silver palladium fluoride (Ag₂PdF₇) in C2/c, monoclinic by r²SCAN => local magnetic moment on Ag 0.27 μB, local magnetic moment on Pd 0.04 μB